First-principles data

r²SCAN predicts that Y₄AgInO (No. 63) has an average Bader charge of Y of 1.54 e, an average Bader charge of Ag of -2.31 e, an average Bader charge of In of -2.31 e and an average Bader charge of O of -1.56 e. r²SCAN+rVV10 predicts that La6PtAs2S3 (C2/m) has an average Bader charge of La of 1.62 e, an average Bader charge of Pt of -1.78 e, an average Bader charge of As of -1.75 e and an average Bader charge of S of -1.49 e.